According to DFT-PBE, Ni4Ag3In3 (P2/m) (+2.25% biaxial strain in the (100) plane, other dimensions held) has a D(E) averaged from about 0.2 eV below to about 0.2 eV above E_F of 0.639 states/eV per atom, a strain-induced change in total energy of 10.68 meV atom⁻¹ and a mean in-plane stress (negative in compression) of 4.184 GPa.
At the DFT-PBE level, AuCuSnBi intermetallic (P2/m, No. 10) shows a D(E) averaged from about 0.2 eV below to about 0.2 eV above E_F of 0.406 states/eV per atom.
At the DFT-PBE level, Zr2Ti2VN5 (zirconium titanium vanadium nitride) (R-3m, No. 166) (-0.8% biaxial strain in the (0001) plane) shows a D(E) averaged from about 0.2 eV below to about 0.2 eV above E_F of 0.475 states/eV per atom, a strain-induced change in total energy of 1.710 meV atom⁻¹ and a mean in-plane stress (negative in compression) of -3.796 GPa.
At the DFT-r2SCAN level, Sb4As3I3 (Cm) (+4.5% uniaxial strain along [001]) shows a D(E) averaged from about 0.2 eV below to about 0.2 eV above E_F of 0.170 states/eV per atom.
At the r2SCAN+D3(BJ) level, half-Heusler MgCuBi shows a D(E) averaged from about 0.2 eV below to about 0.2 eV above E_F of 0.149 states/eV per atom, a Hill shear modulus of 36.36 GPa, an isotropic Young's modulus in the Voigt–Reuss–Hill (VRH) scheme of 92.67 GPa, a second-order elastic constant C11 of 107.0 GPa, a second-order elastic constant C12 of 49.17 GPa and a second-order elastic constant C44 of 42.36 GPa.
At the SCAN level, SnMoSe2Te2 (P-6m2, No. 187) shows a D(E) averaged from about 0.2 eV below to about 0.2 eV above E_F of 0.288 states/eV per atom.
At the DFT-PBE level, a two-dimensional crystal of WSnS4 (tungsten tin sulfide) shows a D(E) averaged from about 0.2 eV below to about 0.2 eV above E_F of 0.327 states/eV per atom.
According to GFN1-xTB (tight binding), Si7C (Cm, No. 8) has a D(E) averaged from about 0.2 eV below to about 0.2 eV above E_F of 0.112 states/eV per atom.